At the RPBE level, a (001)-oriented Nb₄CN₄ surface (space group I4/m, no. 87) (slab: large) shows an adsorption energy of H by RPBE of -0.21 eV, an adsorption energy of OH by RPBE of -0.73 eV and an adsorption energy of H less that of OH by RPBE of 0.52 eV.